## bare Rh(111) surface, O atom (in C3NiO3; bonded to C; O-C 1.14 Å) of the adsorbed product of the step Ni(CO)4 → Ni(CO)3* + CO*, 1.01 nm⁻² coverage
r2SCAN+rVV10 results
remark: the product may have lower forms
Δz above the uppermost heavy atom of the adsorbate-free surface: 4.9 Å